Task: estimate the PBEsol result for tetragonal Rh5 Zn1 (space group P4/mmm).
Answer: computed band-gap energy 0.0 eV